1. beta-HgAg2I4, neutral Ag vacancy (V_{Ag}) (site 2 of 2), 35-atom cell, from the pure elements: MACE-MPA-0+D3(BJ) (machine-learned potential) formation energy 0.26 eV
2. rhombohedral SnIn5 (space group R32), neutral In vacancy (V_{In}) (next to 9 In and 3 Sn), 24-atom cell, Sn-rich: PBEsol formation energy 0.43 eV
3. orthorhombic Al2GaCuIr2Ti3 (space group Amm2), neutral Ga-on-Ir antisite defect (Ga_{Ir}), 27-atom cell, from the pure elements: LDA (remark: doubtful: it includes the strain energy of another functional's geometry) formation energy 1.35 eV
4. CoAl3 (space group P-1), neutral Co-on-Al antisite (site 1 of 7), 32-atom cell, Co-rich: PET-OMat-S (machine-learned potential) formation energy 0.29 eV
5. AgCuIn4 (space group Cccm), neutral In vacancy (site 1 of 2), 36-atom cell, from the pure elements: r2SCAN+SOC (remark: doubtful: it includes the strain energy of another functional's geometry) formation energy 0.69 eV
6. cubic SnPdScLi (space group F-43m), neutral Sn vacancy (V_{Sn}), 32-atom cell, from the pure elements: MACE-MPA-0 (machine-learned potential) formation energy 3.28 eV
7. PdNi2Ge4 (space group R-3m), neutral Ge vacancy (6-fold site), 28-atom cell, from the pure elements: N12 (remark: doubtful: it includes the strain energy of another functional's geometry) formation energy 2.10 eV
8. trigonal In8P3As5 (space group P3m1), neutral As vacancy (V_{As}) (site 4 of 5), 48-atom cell, from the pure elements: HSE06 (remark: doubtful: it includes the strain energy of another functional's geometry) formation energy 3.07 eV
9. tetragonal RuCaBa2O6 (space group I4/m), neutral O vacancy (V_{O}) (site 1 of 2), 30-atom cell, from the pure elements: PBEsol (remark: not the ground state) formation energy 2.53 eV
10. Co2Mn3O8 (space group C2/m), neutral Mn vacancy (site 1 of 2), 26-atom cell, from the pure elements: HSE06 (remark: doubtful) formation energy 6.74 eV
11. SrIrSi (space group P4/nmm), neutral Sr vacancy, 24-atom cell, from the pure elements: BEEF-vdW formation energy 2.33 eV
12. monoclinic Sn2Ge2STe3 (space group Pm), neutral Te vacancy (V_{Te}) (next to 1 Ge and 2 Sn), 32-atom cell, from the pure elements: rVV10 formation energy 1.53 eV
13. trigonal TaSc2Ba3O9 (space group P-3m1), neutral Ta self-interstitial (Ta_{i}), 30-atom cell, from the pure elements: MS-PBEl (remark: doubtful: it includes the strain energy of another functional's geometry) formation energy 2.05 eV
14. orthorhombic ZnPt3La4 (space group Pmm2), neutral La vacancy (V_{La}) (next to 3 Pt and 4 Zn), 32-atom cell, from the pure elements: r2SCAN formation energy 2.56 eV
15. orthorhombic KRb4I5 (space group Immm), neutral Rb vacancy (V_{Rb}) (site 2 of 2), 30-atom cell, from the pure elements: r2SCAN+rVV10 (remark: doubtful: it includes the strain energy of another functional's geometry) formation energy 4.95 eV
16. tetragonal Cu2TaTiGe4 (space group P4mm), neutral Ge vacancy (V_{Ge}) (next to 4 Ge, 2 Ta and 2 Ti), 32-atom cell, from the pure elements: r2SCAN formation energy 1.09 eV